Simulation summary

Task: estimate the MACE-MPA-0 (machine-learned potential) result for orthorhombic TiTaSi2 (Pmm2).
Answer: incompressibility 116 GPa

Q: What does SevenNet-l3i5 (machine-learned potential) give for orthorhombic TeSnO4 (Cmmm)?
A: The incompressibility is 156 GPa.

Task: estimate the PET-OMAD-S (machine-learned potential) result for γ-TiAl.
Answer: incompressibility 107 GPa
Measurements on TiAl (γ, P4/mmm) find a bulk modulus of 111 GPa.

Task: estimate the MACE-MPA-0 (machine-learned potential) result for rhombohedral Cd6Se5Te (R3).
Answer: incompressibility 38 GPa

Q: What does PW91 give for hexagonal YGa2 (P6/mmm)?
A: The incompressibility is 74 GPa.

Task: estimate the SevenNet-l3i5 (machine-learned potential) result for tetragonal CSiO4 (I41md).
Answer: incompressibility 172 GPa

Task: estimate the PET-OMat-S (machine-learned potential) result for tetragonal Pt3Ni3Sb2 (P-4m2).
Answer: incompressibility 171 GPa

Task: estimate the PET-OMat-S (machine-learned potential) result for Cs2ZnSnI6 (P4/m).
Answer: incompressibility 18 GPa